1. elpasolite caesium lithium yttrium chloride: DFT-r2SCAN magnetic moment 0.00 μB per atom